Simulation summary

crystal, system, method, remark, "infrared intensity (per cell, summed over both in-plane directions) [km/mol]"
(0001)-oriented β-Si3N4 with 6.0 NH2 and 6.0 NH surface species per nm², "band of the Si-N stretch of NH2 bonded to Si (mixed with the motion of the slab's own bonds; one mode per cell) at the reacting site after the step N-H* + SiMe2(NMe2)2 → N-SiMe(NMe2)2* + CH4, 1.5 nm² cell", DFT-PBEsol, "not checked against measurements; the product may have lower forms; rough, from few k-points", 190